Relaxed structures from a DFT study of Cu on Ge's site in GeSi3 (P-4m2)

They can include metastable forms and reference structures, such as a clean host or a free molecule. Learned potentials proposed many of the starting structures, and made any amorphous part.

A periodic cell (CuGe11Si36, charge -3), relaxed in HSE06:
48
Lattice="-3.8855 -7.7711 -5.4926 3.8855 -7.7711 5.4926 -7.7711 3.8855 5.4926" pbc="T T T"
Cu -3.879 -7.771 -5.482
Si -1.995 -9.741 -2.767
Si -5.777 -5.808 -2.774
Si -1.992 -5.792 -2.758
Si -1.924 -11.674 -1.412
Si -5.826 -7.77 -1.437
Si -1.937 -7.767 -1.447
Si -5.834 -3.888 -1.395
Si -1.908 -3.869 -1.403
Ge -7.764 -7.772 -0.005
Ge -3.876 -7.771 -0.022
Ge -0.014 -7.77 -0.006
Ge -7.808 -3.873 -0.042
Ge -3.87 -3.871 -0.009
Ge -0.017 -11.692 0.051
Ge 0.005 -3.853 0.052
Si 0.011 -13.718 1.318
Si 0.004 -1.827 1.313
Si -3.894 -9.711 1.387
Si 0.008 -9.723 1.383
Si -7.795 -5.811 1.39
Si -3.888 -5.827 1.387
Si 0.01 -5.825 1.386
Si -7.796 -1.952 1.401
Si -3.867 -1.925 1.392
Si -1.942 -9.714 2.74
Si -5.841 -5.834 2.742
Si -1.942 -5.838 2.745
Si -1.892 -1.963 2.721
Si -5.827 -1.927 2.734
Si -5.814 -9.757 2.765
Si 1.926 -9.672 2.767
Si 1.926 -5.883 2.771
Si -5.86 -7.786 4.089
Si -1.95 -7.78 4.101
Si -5.829 -3.88 4.082
Si -1.955 -3.887 4.088
Si -5.84 0.018 4.088
Si -5.958 -11.654 4.167
Si 2.093 -7.784 4.163
Ge 0.05 -7.775 5.433
Ge -3.906 -7.768 5.497
Ge -3.89 -3.893 5.511
Ge 0.006 -3.901 5.489
Si 0.014 -5.856 6.887
Si -3.886 -5.838 6.919
Si -3.889 -1.939 6.91
Si -1.914 -5.781 8.256

A periodic cell (CuGe11Si36, charge -1, net moment 2 μB), relaxed in HSE06 with forces of up to 0.11 eV/Å left:
48
Lattice="-3.8855 -7.7711 -5.4926 3.8855 -7.7711 5.4926 -7.7711 3.8855 5.4926" pbc="T T T"
Cu -3.883 -7.769 -5.469
Si -1.953 -9.724 -2.722
Si -5.813 -5.819 -2.732
Si -1.948 -5.808 -2.72
Si -1.923 -11.68 -1.399
Si -5.837 -7.769 -1.398
Si -1.929 -7.768 -1.396
Si -5.874 -3.879 -1.384
Si -1.949 -3.861 -1.385
Ge -3.871 -11.669 0.002
Ge 0.011 -11.739 0.021
Ge -3.883 -7.765 -0.002
Ge -7.878 -3.88 -0.023
Ge -3.907 -3.873 0.013
Ge -0.008 -3.805 0.026
Si 0.013 -13.71 1.432
Si -3.881 -9.715 1.389
Si 0.011 -9.748 1.39
Si -7.801 -5.819 1.393
Si -3.89 -5.828 1.403
Si 0.006 -5.801 1.393
Si -7.796 -1.944 1.391
Si -3.873 -1.927 1.405
Si 0.005 -1.828 1.429
Si -5.835 -9.722 2.714
Si -1.935 -9.723 2.739
Si -5.847 -5.83 2.737
Si -1.935 -5.83 2.745
Si -5.84 -1.932 2.731
Si -1.93 -1.95 2.762
Si -5.984 -11.656 4.057
Si -5.834 -7.788 4.071
Si -1.892 -7.781 4.083
Si 2.108 -7.778 4.06
Si -5.829 -3.883 4.076
Si -1.937 -3.895 4.098
Si -5.857 0.017 4.075
Ge -3.866 -7.787 5.459
Ge 0.109 -7.776 5.458
Ge -7.765 -3.884 5.498
Ge -3.889 -3.892 5.487
Ge -3.906 0.014 5.477
Si -3.886 -5.854 6.863
Si 0.023 -5.844 6.888
Si -3.892 -1.931 6.863
Si -5.82 -5.831 8.218
Si -1.943 -5.823 8.207
Si -5.822 -1.951 8.222

A periodic cell (CuGe11Si36, net moment 3 μB), relaxed in HSE06 with forces of up to 0.13 eV/Å left:
48
Lattice="-3.8855 -7.7711 -5.4926 3.8855 -7.7711 5.4926 -7.7711 3.8855 5.4926" pbc="T T T"
Cu -3.879 -7.774 -5.455
Si -1.961 -9.718 -2.751
Si -1.959 -5.829 -2.752
Si -5.821 -5.829 -2.746
Si -1.938 -11.66 -1.39
Si -5.831 -7.772 -1.403
Si -1.946 -7.774 -1.406
Si -5.84 -3.886 -1.39
Si -1.945 -3.883 -1.398
Ge -3.884 -11.655 0.014
Ge 0.007 -11.666 0.008
Ge -3.888 -7.769 0.003
Ge -0.001 -7.771 0
Ge -7.805 -3.886 0.011
Ge -3.888 -3.884 0.009
Si -0.006 -13.632 1.383
Si -3.887 -9.712 1.409
Si 0.005 -9.711 1.423
Si -7.778 -5.83 1.409
Si -3.884 -5.83 1.404
Si 0.008 -5.831 1.421
Si -7.777 -1.942 1.411
Si -3.88 -1.942 1.406
Si -0.006 -1.919 1.382
Si -5.828 -5.827 2.75
Si -5.827 -1.943 2.745
Si -1.934 -1.944 2.746
Si -5.835 -9.717 2.761
Si -1.944 -9.718 2.759
Si -1.94 -5.827 2.755
Si 1.956 -5.829 2.764
Si -5.896 -11.654 4.122
Si -5.824 -7.77 4.092
Si -1.931 -7.773 4.096
Si 2.015 -7.772 4.132
Si -5.827 -3.885 4.091
Si -1.939 -3.887 4.099
Si -5.83 -0.001 4.087
Ge -3.879 -7.775 5.5
Ge 0.03 -7.771 5.501
Ge -3.887 -3.885 5.501
Ge -7.769 0.008 5.491
Ge -3.889 0.001 5.498
Si -3.884 -5.832 6.896
Si 0 -5.825 6.907
Si -3.883 -1.941 6.898
Si -5.814 -5.827 8.253
Si -1.954 -5.82 8.253

A periodic cell (CuGe11Si36, net moment 1 μB), relaxed in HSE06:
48
Lattice="-3.8855 -7.7711 -5.4926 3.8855 -7.7711 5.4926 -7.7711 3.8855 5.4926" pbc="T T T"
Si -3.873 -5.979 -3.976
Si -1.932 -9.71 -2.683
Si -5.833 -5.832 -2.708
Si -1.921 -5.817 -2.693
Si -1.932 -11.692 -1.39
Si -5.852 -7.763 -1.353
Si -1.918 -7.763 -1.358
Si -5.868 -3.88 -1.364
Si -1.967 -3.845 -1.369
Ge -3.873 -11.663 0.004
Ge -3.883 -7.765 0.011
Ge -7.863 -3.881 -0.004
Ge -3.913 -3.878 0.037
Ge -0.008 -3.741 0.006
Si 0.008 -9.776 1.4
Si -3.885 -9.718 1.397
Si -7.801 -5.817 1.415
Si -3.896 -5.835 1.426
Si 0.001 -5.771 1.402
Si -7.786 -1.935 1.402
Si -3.869 -1.917 1.416
Si 0.015 -1.79 1.511
Si -5.835 -9.732 2.713
Si -1.939 -9.74 2.738
Si -1.936 -5.82 2.748
Si -5.836 -1.922 2.741
Si -5.853 -5.831 2.755
Si -1.941 -1.927 2.788
Si 2.052 -7.776 4.041
Si -5.939 -11.668 4.054
Si -5.825 -7.805 4.073
Si -1.894 -7.786 4.072
Si -5.819 -3.876 4.084
Si -1.935 -3.892 4.107
Si -5.846 0.034 4.085
Ge -7.756 -7.922 5.496
Ge -3.859 -7.789 5.457
Ge 0.086 -7.775 5.458
Ge -7.747 -3.881 5.507
Ge -3.883 -3.889 5.495
Ge -3.918 0.013 5.51
Si -3.886 -5.856 6.867
Si 0.026 -5.842 6.885
Si -3.9 -1.938 6.884
Si -5.823 -5.843 8.206
Si -1.936 -5.826 8.192
Si -5.837 -1.941 8.219
Cu -3.897 -3.887 10.965

A periodic cell (CuGe11Si36, charge +1), relaxed in DD-RSH-CAM with forces of up to 0.14 eV/Å left:
48
Lattice="-3.8855 -7.7711 -5.4926 3.8855 -7.7711 5.4926 -7.7711 3.8855 5.4926" pbc="T T T"
Cu -3.869 -7.762 -5.431
Si -1.926 -9.717 -2.669
Si -5.851 -5.813 -2.682
Si -1.924 -5.806 -2.674
Si -1.918 -11.688 -1.365
Si -5.842 -7.763 -1.365
Si -1.919 -7.762 -1.356
Si -5.936 -3.862 -1.353
Si -1.982 -3.851 -1.346
Ge -3.869 -11.668 0.018
Ge -3.884 -7.754 0.016
Ge -7.978 -3.876 0.015
Ge -3.95 -3.868 0.04
Ge -0.011 -3.759 0.018
Si 0.015 -9.765 1.42
Si -3.87 -9.713 1.4
Si -7.815 -5.821 1.416
Si -3.894 -5.824 1.429
Si 0.003 -5.783 1.419
Si -7.805 -1.93 1.411
Si -3.87 -1.927 1.437
Si 0.004 -1.839 1.548
Si 0 -13.689 1.555
Si -5.85 -9.691 2.675
Si -1.932 -9.734 2.747
Si -5.854 -5.829 2.739
Si -5.848 -1.935 2.732
Si -1.931 -5.826 2.753
Si -1.954 -1.95 2.812
Si -6.036 -11.661 3.95
Si 2.155 -7.776 3.965
Si -5.811 -7.789 4.065
Si -1.828 -7.787 4.071
Si -5.832 -3.885 4.071
Si -1.932 -3.913 4.122
Si -5.867 0.016 4.071
Ge -3.823 -7.812 5.429
Ge -7.732 -7.899 5.508
Ge 0.194 -7.788 5.48
Ge -7.745 -3.884 5.514
Ge -3.899 -3.895 5.482
Ge -3.924 0.031 5.475
Si -3.885 -5.878 6.828
Si -3.895 -1.922 6.839
Si 0.035 -5.843 6.896
Si -5.791 -5.879 8.194
Si -1.96 -5.863 8.165
Si -5.801 -1.906 8.199

A periodic cell (CuGe11Si36, charge -1), relaxed in DD-RSH-CAM with forces of up to 0.15 eV/Å left:
48
Lattice="-3.8855 -7.7711 -5.4926 3.8855 -7.7711 5.4926 -7.7711 3.8855 5.4926" pbc="T T T"
Si -3.902 -6.039 -4.02
Si -1.931 -9.714 -2.721
Si -5.839 -5.827 -2.73
Si -1.941 -5.824 -2.734
Si -1.95 -11.704 -1.432
Si -5.853 -7.766 -1.382
Si -1.919 -7.767 -1.394
Si -5.801 -3.869 -1.394
Si -1.929 -3.838 -1.423
Ge -7.776 -3.881 -0.056
Ge -0.018 -11.821 -0.007
Ge -7.788 -7.77 0.03
Ge -3.88 -7.76 -0.009
Ge -3.859 -3.868 0.003
Si 0.007 -9.787 1.386
Si -3.883 -9.714 1.383
Si -7.778 -5.801 1.4
Si -3.893 -5.824 1.403
Si -0.008 -5.757 1.376
Si -7.777 -1.958 1.395
Si -3.882 -1.913 1.402
Si 0.02 -1.731 1.461
Si -5.802 -9.763 2.738
Si -1.937 -9.72 2.726
Si 1.907 -5.869 2.723
Si -1.944 -5.821 2.733
Si -5.835 -1.932 2.742
Si -5.842 -5.84 2.75
Si -1.934 -1.928 2.757
Si -5.895 -11.672 4.126
Si -5.85 -7.813 4.071
Si -1.964 -7.775 4.077
Si 2.011 -7.765 4.121
Si -5.825 -3.885 4.079
Si -1.941 -3.891 4.088
Si -5.82 0.034 4.069
Ge 0.011 -7.787 5.417
Ge -3.91 -7.781 5.482
Ge -7.76 -3.884 5.501
Ge -3.884 -3.888 5.5
Ge 0.01 -3.901 5.487
Ge -7.762 0.16 5.479
Si 0.009 -5.869 6.867
Si -3.878 -5.843 6.902
Si -3.888 -1.951 6.919
Si -5.841 -5.79 8.216
Si -1.908 -5.793 8.214
Cu -3.885 -3.88 10.911

A periodic cell (CuGe11Si36, charge -2, net moment 1 μB), relaxed in DD-RSH-CAM with forces of up to 0.15 eV/Å left:
48
Lattice="-3.8855 -7.7711 -5.4926 3.8855 -7.7711 5.4926 -7.7711 3.8855 5.4926" pbc="T T T"
Si -1.963 -9.73 -2.738
Si -5.809 -5.815 -2.749
Si -1.964 -5.801 -2.739
Si -1.94 -11.694 -1.428
Si -5.838 -7.767 -1.414
Si -1.924 -7.765 -1.427
Si -5.815 -3.877 -1.395
Si -1.913 -3.846 -1.416
Ge -0.023 -11.763 0.022
Ge -7.775 -7.77 0.012
Ge -3.874 -7.761 -0.018
Ge -0.001 -7.771 0.001
Ge -7.788 -3.874 -0.047
Ge -3.859 -3.866 -0.004
Ge 0.009 -3.786 0.022
Si 0.002 -13.764 1.406
Si 0.004 -9.759 1.378
Si -3.883 -9.708 1.382
Si -7.789 -5.805 1.397
Si -3.892 -5.821 1.397
Si 0 -5.79 1.38
Si -7.788 -1.954 1.403
Si -3.873 -1.919 1.403
Si 0.008 -1.782 1.401
Si -5.801 -9.756 2.746
Si -1.937 -9.718 2.733
Si 1.92 -9.674 2.74
Si 1.913 -5.878 2.745
Si -5.844 -5.837 2.747
Si -1.943 -5.831 2.738
Si -1.916 -1.952 2.749
Si -5.831 -1.929 2.739
Si -5.913 -11.657 4.134
Si -5.861 -7.799 4.077
Si -1.96 -7.778 4.086
Si 2.041 -7.778 4.131
Si -5.825 -3.882 4.078
Si -1.952 -3.895 4.091
Si -5.83 0.029 4.073
Ge 0.027 -7.786 5.423
Ge -3.913 -7.776 5.488
Ge -3.89 -3.893 5.514
Ge 0.008 -3.903 5.491
Si 0.013 -5.869 6.876
Si -3.884 -5.845 6.916
Si -3.888 -1.942 6.919
Si -1.908 -5.785 8.233
Cu -3.882 -3.888 10.945

A periodic cell (CuGe11Si36, charge -3), relaxed in DD-RSH-CAM with forces of up to 0.14 eV/Å left:
48
Lattice="-3.8855 -7.7711 -5.4926 3.8855 -7.7711 5.4926 -7.7711 3.8855 5.4926" pbc="T T T"
Cu -3.877 -7.771 -5.48
Si -1.996 -9.744 -2.765
Si -5.778 -5.806 -2.772
Si -1.993 -5.787 -2.753
Si -1.936 -7.767 -1.455
Si -1.925 -11.676 -1.416
Si -5.825 -7.77 -1.443
Si -5.835 -3.887 -1.397
Si -1.904 -3.866 -1.404
Ge -7.763 -7.772 -0.005
Ge -3.874 -7.769 -0.024
Ge -0.014 -7.77 -0.009
Ge -7.81 -3.871 -0.041
Ge -3.869 -3.87 -0.008
Ge -0.018 -11.692 0.051
Ge 0.009 -3.854 0.055
Si 0.011 -13.71 1.329
Si 0.003 -1.833 1.324
Si -3.893 -9.708 1.39
Si 0.006 -9.722 1.384
Si -7.797 -5.811 1.395
Si -3.888 -5.827 1.392
Si 0.009 -5.827 1.39
Si -7.799 -1.951 1.409
Si -3.865 -1.924 1.396
Si -1.942 -9.715 2.74
Si -5.842 -5.834 2.741
Si -1.943 -5.839 2.746
Si -1.892 -1.966 2.724
Si -5.827 -1.927 2.733
Si -5.812 -9.755 2.763
Si 1.923 -9.674 2.764
Si 1.924 -5.884 2.77
Si -5.862 -7.785 4.084
Si -1.951 -7.781 4.096
Si -5.827 -3.88 4.076
Si -1.958 -3.889 4.086
Si -5.838 0.018 4.082
Si -5.954 -11.653 4.156
Si 2.092 -7.787 4.152
Ge 0.052 -7.776 5.429
Ge -3.907 -7.769 5.496
Ge -3.891 -3.895 5.515
Ge 0.005 -3.901 5.49
Si 0.016 -5.859 6.889
Si -3.887 -5.84 6.925
Si -3.889 -1.937 6.915
Si -1.912 -5.782 8.253

A periodic cell (CuGe11Si36, charge -1, net moment 2 μB), relaxed in DD-RSH-CAM with forces of up to 0.16 eV/Å left:
48
Lattice="-3.8855 -7.7711 -5.4926 3.8855 -7.7711 5.4926 -7.7711 3.8855 5.4926" pbc="T T T"
Cu -3.881 -7.769 -5.466
Si -1.954 -9.727 -2.72
Si -5.814 -5.816 -2.729
Si -1.949 -5.803 -2.716
Si -1.922 -11.681 -1.402
Si -5.837 -7.768 -1.404
Si -1.927 -7.767 -1.404
Si -5.878 -3.877 -1.385
Si -1.949 -3.858 -1.386
Ge -3.871 -11.67 0.004
Ge 0.012 -11.739 0.022
Ge -3.881 -7.763 -0.005
Ge -7.884 -3.879 -0.022
Ge -3.909 -3.872 0.014
Ge -0.006 -3.805 0.028
Si 0.012 -13.703 1.442
Si -3.88 -9.713 1.391
Si 0.01 -9.748 1.393
Si -7.803 -5.818 1.399
Si -3.89 -5.827 1.408
Si 0.005 -5.802 1.397
Si -7.798 -1.943 1.397
Si -3.872 -1.926 1.41
Si 0.004 -1.835 1.438
Si -5.833 -9.72 2.711
Si -1.935 -9.723 2.739
Si -5.848 -5.83 2.736
Si -1.936 -5.83 2.745
Si -5.84 -1.932 2.729
Si -1.93 -1.954 2.765
Si -5.983 -11.656 4.045
Si 2.11 -7.779 4.048
Si -5.834 -7.787 4.065
Si -1.89 -7.782 4.078
Si -5.828 -3.882 4.07
Si -1.939 -3.897 4.097
Si -5.857 0.016 4.069
Ge -3.865 -7.788 5.457
Ge 0.115 -7.778 5.454
Ge -7.764 -3.884 5.497
Ge -3.891 -3.894 5.49
Ge -3.905 0.015 5.477
Si -3.886 -5.857 6.868
Si 0.025 -5.847 6.891
Si -3.893 -1.93 6.868
Si -5.822 -5.833 8.216
Si -1.94 -5.824 8.204
Si -5.824 -1.95 8.221

A periodic cell (CuGe11Si36, net moment 3 μB), relaxed in DD-RSH-CAM:
48
Lattice="-3.8855 -7.7711 -5.4926 3.8855 -7.7711 5.4926 -7.7711 3.8855 5.4926" pbc="T T T"
Cu -3.877 -7.773 -5.457
Si -1.957 -9.716 -2.743
Si -5.823 -5.83 -2.743
Si -1.952 -5.827 -2.745
Si -1.946 -11.662 -1.395
Si -5.822 -7.773 -1.405
Si -1.944 -7.772 -1.404
Si -5.843 -3.885 -1.397
Si -1.952 -3.882 -1.399
Ge -3.891 -11.656 0.013
Ge -0.002 -11.673 0.005
Ge -7.77 -7.768 0.001
Ge -3.882 -7.77 0.011
Ge 0.002 -7.772 0.003
Ge -7.801 -3.886 0.015
Ge -3.893 -3.882 0.011
Ge -0.003 -3.871 -0.005
Si -0.001 -13.614 1.409
Si -3.888 -9.714 1.415
Si 0.007 -9.719 1.42
Si -7.779 -5.832 1.413
Si -3.885 -5.827 1.411
Si 0.009 -5.826 1.417
Si -7.778 -1.938 1.411
Si -3.885 -1.941 1.412
Si -0.003 -1.937 1.406
Si -5.832 -1.942 2.748
Si -1.938 -1.944 2.747
Si -5.838 -9.713 2.757
Si -1.94 -9.717 2.756
Si -5.831 -5.829 2.753
Si -1.937 -5.827 2.753
Si -5.869 -11.652 4.099
Si -5.827 -7.772 4.091
Si -1.923 -7.773 4.091
Si 1.996 -7.773 4.106
Si -5.825 -3.885 4.088
Si -1.945 -3.887 4.092
Si -5.83 0.001 4.086
Ge -3.875 -7.774 5.494
Ge 0.035 -7.77 5.504
Ge -3.886 -3.888 5.505
Si -3.886 -5.836 6.899
Si -0.001 -5.824 6.911
Si -3.886 -1.939 6.896
Si -5.817 -5.831 8.25
Si -1.953 -5.821 8.251
Si -5.817 -1.942 8.251

A periodic cell (CuGe11Si36, net moment 1 μB), relaxed in DD-RSH-CAM:
48
Lattice="-3.8855 -7.7711 -5.4926 3.8855 -7.7711 5.4926 -7.7711 3.8855 5.4926" pbc="T T T"
Si -3.874 -5.961 -3.957
Si -1.927 -9.713 -2.679
Si -5.838 -5.829 -2.704
Si -1.917 -5.812 -2.688
Si -1.936 -11.695 -1.392
Si -5.845 -7.765 -1.359
Si -1.917 -7.762 -1.362
Si -5.874 -3.874 -1.368
Si -1.969 -3.843 -1.369
Ge -3.878 -11.665 0.004
Ge -3.879 -7.763 0.014
Ge -7.869 -3.88 -0.006
Ge -3.917 -3.876 0.035
Ge -0.009 -3.736 0.005
Si 0.01 -9.78 1.4
Si -3.885 -9.719 1.399
Si -7.801 -5.817 1.417
Si -3.897 -5.831 1.429
Si 0.002 -5.768 1.4
Si -7.789 -1.934 1.402
Si -3.874 -1.919 1.42
Si 0.016 -1.807 1.527
Si -5.835 -9.728 2.71
Si -1.937 -9.736 2.735
Si -1.934 -5.822 2.745
Si -5.841 -1.922 2.741
Si -5.854 -5.831 2.755
Si -1.945 -1.931 2.788
Si -5.934 -11.666 4.037
Si 2.053 -7.777 4.029
Si -5.825 -7.804 4.073
Si -1.886 -7.785 4.07
Si -5.819 -3.876 4.08
Si -1.94 -3.897 4.103
Si -5.844 0.032 4.083
Ge -7.759 -7.926 5.496
Ge -3.854 -7.789 5.452
Ge 0.097 -7.777 5.456
Cu 3.879 -7.769 5.483
Ge -7.747 -3.882 5.508
Ge -3.885 -3.892 5.499
Ge -3.912 0.014 5.507
Si -3.886 -5.861 6.871
Si 0.026 -5.844 6.887
Si -3.902 -1.937 6.885
Si -5.824 -5.845 8.205
Si -1.934 -5.829 8.191
Si -5.839 -1.941 8.216
